| Compound | Symmetry | Case | Method | Remark | Result |
|---|---|---|---|---|---|
| NH2/H-terminated GaN(10-10) (one NH2 on each surface Ga, one H on each surface N) | - | band of the antisymmetric N-H stretch of weakly hydrogen-bonded NH2 bonded to Ga and Hf (one mode per cell) at the reacting site after the step N-H* + HfCl4 → N-HfCl3* + HCl, 1.0 nm² cell | DFT (PBEsol) | the product may have lower forms | harmonic vibrational wavenumber ν̃ 3395 1/cm |
| β-Si3N4(0001) with 6.0 NH2 and 6.0 NH per nm² | - | band of the umbrella of CH3 bonded to C (mixed with the wag of CH2 bonded to C and N; one mode per cell) at the reacting site after the step N-Hf(NH2)(NEtMe)2* + NH3 → N-Hf(NH2)2(NEtMe)* + HNEtMe (earlier: Hf(NEtMe)4 binds at N-H and loses NEtMe as HNEtMe, then NH3 replaces the grafted group's NEtMe with NH2, releasing HNEtMe), 1.5 nm² cell | rev-vdW-DF2 | such values missed their lab check in r2SCAN+rVV10; the product may have lower forms | harmonic vibrational wavenumber ν̃ 1332 1/cm |
| bare Cu(111) | - | band of the rock of CH3 bonded to Si (mixed with the antisymmetric Si-C stretch of CH3 bonded to Si; the 2nd highest in wavenumber of 3 such; 2 modes per cell) at the reacting site after the step SiMe3(NMe2) → SiMe3* + NMe2*, 0.9 nm² cell | DFT (PBEsol) | such values missed their lab check in r2SCAN+rVV10; the product may have lower forms | intensity-weighted mean harmonic frequency 695 1/cm |
| (111)-oriented bixbyite Y2O3 with a hydroxylated surface (bridging OH: 3.1 nm⁻²) | - | band of the rock of CH3 bonded to Si (the 3rd highest in wavenumber of 3 such; one mode per cell) at the reacting site after the step O-H* + SiMe3(NMe2) → O-SiMe3* + HNMe2, 1.9 nm² cell | r²SCAN+rVV10 | such values missed their lab check in r2SCAN+rVV10; the product may have lower forms | harmonic vibrational wavenumber ν̃ 662 1/cm; harmonic frequency with H replaced by D 497 1/cm |
| otherwise clean Si(111)-2×2 with adatoms | - | loss peak (mostly the Ge-H stretch of GeH bonded to three Si) in the infrared difference spectrum (after less before, reacting groups only, field normal to the surface, 20 cm-1 line width) of the step Cl* + H* → HCl(g) (at an adatom and the nearest rest atom (Si-Cl and Ge-H)), 1.5 nm² cell | r²SCAN+rVV10 | the product may have lower forms | harmonic vibrational wavenumber ν̃ 2072 1/cm |
| β-gallium sesquioxide | - | pair made of substitutional Be on the Ga site and substitutional C on the O site, charge +1, at a 4-fold site of Ga, 4-fold site of Ga and a 3-fold site of O, C1 symmetry, local vibrational mode: the highest of 3, mainly a stretch of O-C | r2SCAN meta-GGA | its lab check passed, but had no case like this | ω_harm 1430 1/cm; harmonic LVM frequency (defect carbon as ¹³C instead of ¹²C) 1397 1/cm; ¹⁸O-labelled mode wavenumber in the harmonic approximation (label replacing one ¹⁶O at 1.27 Å from the C of the defect) 1398 1/cm |
| InGaZnO4 (amorphous, surface OH: 6.9 nm⁻²) | - | band of the O-H stretch of OH bonded to Ga and In (one mode per cell) at the reacting site before the step O-H* + WF6 → O-WF5* + HF, 1.2 nm² cell | rev-vdW-DF2 | such values missed their lab check in r2SCAN+rVV10; one small patch, and a learned potential made the glass | harmonic vibrational wavenumber ν̃ 3644 1/cm |
| magnesium monoxide | - | pair made of substitutional F on the O site and a H interstitial defect, charge 0, C3v symmetry, local vibrational mode: the highest of 2, 2-fold degenerate | HSE06 at r²SCAN's lattice | - | ω_harm 1621 1/cm |
| α-cristobalite SiO2(101) with 4.9 single silanols per nm² | - | band of the Si-O stretch of OH bonded to Si (mixed with the bend of OH bonded to Si; motion of the slab's own bonds; the 2nd highest in wavenumber of 3 such; one mode per cell) at the reacting site after the step O-HfBr3* + H → O-HfBr2* + HBr (earlier: HfBr4 binds at O-H and loses Br as HBr), 1.6 nm² cell | DFT (PBEsol) | such values missed their lab check in r2SCAN+rVV10; the product may have lower forms | harmonic vibrational wavenumber ν̃ 900 1/cm |
| hydroxylated m-HfO2(-111) with 2.3 terminal and 2.3 bridging OH groups per nm² | - | band of the bend of OH bonded to two Hf (one mode per cell) at the reacting site after the step O-MoF5* + H2O → O-MoF4(OH)* + HF (earlier: MoF6 binds at O-H and loses F as HF), 1.3 nm² cell | DFT (PBEsol) | such values missed their lab check in r2SCAN+rVV10; other bonds also changed, which the equation doesn't show; the product may have lower forms | harmonic vibrational wavenumber ν̃ 719 1/cm |
| clean Mo(110) | - | band of the wag of CH2 bonded to C and three Mo (mixed with the wag of CH2 bonded to C and two Mo; one mode per cell) at the reacting site after the step Et* → CH2=CH2* + H* (earlier: Et is adsorbed alone), 1.1 nm² cell | rev-vdW-DF2 | such values missed their lab check in r2SCAN+rVV10; the product may have lower forms | harmonic vibrational wavenumber ν̃ 1059 1/cm |
| bare Ru(0001) | - | band of the C-C stretch of CH bonded to two C and Co (the lower in wavenumber of 2 such; one mode per cell) at the reacting site after the step CoCp(CO)2 → Co(C5H5)(CO)* + CO*, 1.0 nm² cell | rev-vdW-DF2 | such values missed their lab check in r2SCAN+rVV10; the product may have lower forms | harmonic vibrational wavenumber ν̃ 1106 1/cm |
| gallium(III) antimonide | - | pair made of the Sb vacancy and a H interstitial defect, charge +2, C3v symmetry, local vibrational mode: the highest of 2, mainly a stretch of Ga-H | r2SCAN meta-GGA | - | ω_harm 1740 1/cm; harmonic frequency calculated in the 64-atom host supercell with one k-point 1731 1/cm; harmonic vibrational frequency of the deuterated defect (H → D) 1239 1/cm |
| 3C-carborundum | - | C self-interstitial, 3C polytype, charge +2, D2d symmetry, local vibrational mode: the highest of 2, mainly a stretch of C-C | RPBE at r²SCAN's lattice | - | ω_harm 1706 1/cm |
| hydroxylated α-Al2O3(0001), with 15.3 bridging OH per nm² | - | band of the bend of CH bonded to two C and Ru (mixed with the C-C stretch of CH bonded to two C and Ru; the 3rd highest in wavenumber of 5 such; 2 modes per cell) at the reacting site after the step O-H* + RuCp2 → O-Ru(C5H5)* + CpH, 1.4 nm² cell | rev-vdW-DF2 | such values missed their lab check in r2SCAN+rVV10; the product may have lower forms | intensity-weighted mean harmonic frequency 970 1/cm |
| C | Fd-3m | Al on C's site next to O on C's site, charge -2, C1 symmetry, local vibrational mode: the only one, mainly a stretch of C-O | PBEsol at r²SCAN's lattice | - | ω_harm 1511 1/cm |
| (-111)-oriented monoclinic ZrO2 with a bare surface | - | band of the symmetric C-H stretch of CH3 bonded to Si (3 modes per cell) at the reacting site after the step SiMe3(NMe2) → SiMe3* + NMe2*, 1.3 nm² cell | r²SCAN+rVV10 | such values missed their lab check in r2SCAN+rVV10; the product may have lower forms | intensity-weighted mean harmonic frequency 3003 1/cm; anharmonic frequency (Morse estimate) 2875 1/cm; harmonic frequency with H replaced by D 2158 1/cm |
| HfZrO4 | Pc | N on O's site next to Ta on Hf's site, polar orthorhombic phase, Hf and Zr in alternate (001) planes, charge +2, at a 3-fold site of O, C1 symmetry, local vibrational mode: the only one | HSE06 at r²SCAN's lattice | its lab check passed, but had no case like this; may lie within the host's longitudinal optical band | ω_harm 869 1/cm |
| NH2/H-terminated AlN(10-10) (one NH2 on each surface Al, one H on each surface N) | - | band of the N-H stretch of weakly hydrogen-bonded NH bonded to Al and Hf (one mode per cell) at the reacting site after the step N-H* + Hf(NEtMe)4 → N-Hf(NEtMe)3* + HNEtMe, 0.9 nm² cell | rev-vdW-DF2 | the product may have lower forms | harmonic vibrational wavenumber ν̃ 3294 1/cm |
| hexagonal La2O3 | P-3m1 | Si on La's site next to Y on La's site, charge +1, C1 but nearly Cs symmetry, local vibrational mode: the highest of 4, mainly a stretch of O-Si | r2SCAN meta-GGA | its lab check passed, but had no case like this | ω_harm 875 1/cm; harmonic frequency with the defect's ²⁸Si replaced by ³⁰Si 862 1/cm; ¹⁸O-labelled mode wavenumber in the harmonic approximation (label replacing one ¹⁶O at 1.64 Å from the Si of the defect) 857 1/cm |
| zinc-blende InP | F-43m | O on P's site next to Sn on In's site, charge 0, C3v symmetry, local vibrational mode: the 2nd highest of 2, in a phonon gap | RPBE at r²SCAN's lattice | its lab check passed, but had no case like this | harmonic frequency calculated in the 64-atom host supercell with one k-point 175 1/cm |
| gallium monophosphide | - | pair made of substitutional O on the P site and substitutional O on the P site, charge +2, C2v symmetry, local vibrational mode: the highest of 6 found about its light atoms, shared by the defect's O and O | r2SCAN meta-GGA | - | ω_harm 459 1/cm; harmonic frequency calculated in the 64-atom host supercell with one k-point 462 1/cm; harmonic vibrational wavenumber after ¹⁶O → ¹⁸O substitution of both defect O atoms 436 1/cm |